Simulation summary

amorphous-phase In2O3, O atom (bonded to 4 In at 2.10 to 2.29 Å), defect-free, melt-quenched sample 2; r2SCAN (remark: such values missed their lab check; a learned potential made the glass; the sign means little, as η is near 1); electric quadrupole coupling constant C_Q of the O-17 nucleus: 2.07 MHz; EFG tensor asymmetry: 0.90
amorphous Ga-Zn-O with Ga:Zn = 1:1, Ga atom (neighbours O at 1.79, 1.83 and 1.85 Å; H at 1.70 Å; nearest metal Ga at 3.00 Å; 1.7 Å from the defect) at an O vacancy holding one H (charge 0; as H on metal; the missing O was bonded to 2 Ga and 1 Zn; nearest metals Ga at 1.6 Å, Ga at 1.9 Å, Zn at 2.5 Å, Zn at 3.0 Å and Zn at 3.3 Å); HSE06 on r2SCAN geometries (remark: not checked against measurements; a learned potential made the glass; this method's Ga and In couplings were 30 to 70% too small in two measured radicals; the isotropic part lacks core polarization; this form is never the stable one in HSE06); ⁶⁹Ga Fermi-contact hyperfine constant: 198 MHz; gallium-69 principal hyperfine value of least magnitude: 179 MHz; principal ⁶⁹Ga hyperfine coupling constant of intermediate magnitude: 179 MHz; ⁶⁹Ga hyperfine principal value (largest in magnitude): 236 MHz
amorphous InGaZnO4 of low density (5.24 g/cm³), O atom (bonded to 2 In and 1 Zn; 3.93 Å from the defect) at interstitial H (charge -1; as H on metal; nearest metals Ga at 1.6 Å, Zn at 2.4 Å, Zn at 2.4 Å, Zn at 2.8 Å and In at 3.0 Å); LAK on r2SCAN geometries (remark: such values missed their lab check; a learned potential made the glass; usually not the lowest form at this charge); electric quadrupole coupling constant C_Q of the O-17 nucleus: 5.10 MHz
intermediate of the gas-phase protolysis Ti(N(CH3)2)3Cp + HCl → Ti(N(CH3)2)2CpCl + HN(CH3)2, singlet, whose only reacting bonds are the old Ti-N and the new H-N, off the path; ωB97X-D3(BJ); separation of the hydrogen and nitrogen atoms between which the reaction forms a bond: 1.07 angstrom; Mayer bond order (MBO) of the H–N bond created during the reaction: 0.75
substitutional S on the Si site at the Si-terminated CoSi2(111)/Ta-terminated WC-type TaN(0001) coincidence interface, substituting at the most open Si lattice site, areal density one solute per 0.86 nm², 7:12 cell matching, rotation angle 10.9°, TaN in-plane strains of -2.2% and -2.2%; r2SCAN (remark: not checked against measurements; an idealized interface, with no sites tried inside the TaN); energy change on moving the solute from a substitutional site in bulk CoSi2 to the segregation site: -0.88 eV
Ge(OMe)4 adsorbed on bare Cu(111), coverage 1.14 per nm², reacted: split into GeC3H9O3 (on Cu) and CH3O (on Cu), 1 Ge-O bond opened; r2SCAN+rVV10 (remark: this method missed its lab check; other products may be lower); reactive adsorption energy from the gas (negative if exothermic): -2.02 eV
two-atom system of uncharged Li and Ar in free space, pair energy minus the sum of the isolated-atom energies, lowest state found; scalar-relativistic PBE0 (remark: not checked against measurements); interaction energy ΔE_int at 0.6 Å: 110.9 eV; interaction energy ΔE_int at 0.7 Å: 74.05 eV; interaction energy ΔE_int at 0.8 Å: 52.15 eV; interaction energy ΔE_int at 0.9 Å: 36.98 eV; interaction energy ΔE_int at 1 Å: 25.79 eV; interaction energy ΔE_int at 1.1 Å: 17.65 eV
gas-phase reaction Ti(C5Me5)(NH2)3 → Ti(C5Me5)(NH2)2 + NH2; PBE0-D3(BJ); length of the Ti-N bond to the dissociating ligand before dissociation: 1.910 angstrom; total Mayer-Wiberg bond order to the leaving ligand: 1.03; relaxed force constant (1/compliance constant) of the scissile bond: 294 N/m; total Bader charge of the departing ligand in the reactant complex: -0.55 e; electronic dissociation energy to frozen fragments: 374 kJ/mol
gas-phase abstraction Pt(acac)2 + H → Pt(CH3C(O)CHC(CH2)O)(acac) + H2, acac: acetylacetonate; ωB97X-D3(BJ); R_C–H (reacting bond in reactant 1): 1.10 angstrom; Mayer's bond order for the reacting carbon-hydrogen bond in the first-listed reactant: 0.96; Hirshfeld charge of Pt in the first reactant: 0.34 e; C Hirshfeld charge (reaction site, first reactant): -0.11 e
amorphous SiO2 surface with an OH density of 4.1 nm⁻², reaction O-H* + O-GaMe2* → (O)2GaMe* + CH4 (later ligand exchange; following O-H* + GaMe3 → O-GaMe2* + CH4; the grafted Ga is bonded to one O and one OH of the surface), 1.45 nm² surface cell; transition-state theory on HSE06-D3(BJ)//r2SCAN+rVV10 (remark: r2SCAN+rVV10 missed its lab check on barriers; one patch of a glass that a learned potential made); log k (base 10, s⁻¹), 100 °C: -3.1; log k (base 10, s⁻¹), 200 °C: 0.2; log k (base 10, s⁻¹), 300 °C: 2.5; log k (base 10, s⁻¹), 400 °C: 4.0
gas-phase dissociative electron attachment e⁻ + RuMe(CO) → Ru(CO)⁻ + CH3; PBE0-D3(BJ)//ωB97X-D3(BJ) (remark: not checked against measurements); thermochemical onset at 0 K: 1.25 eV
GaAs (F-43m) with 6.25% of the Ga atoms replaced by Sn (1.4×10²¹ cm⁻³), periodic neutral impurities, r2SCAN lattice of the undoped host, spin-orbit coupling neglected; TASK on r2SCAN geometries (remark: the same calculation in HSE06 missed its lab check; the mass is rough, as the band is strongly mixed; the sampled k-points may miss some valleys); m*_opt (electrons): 0.248 m₀; plasma energy E_p without background dielectric screening: 2.76 eV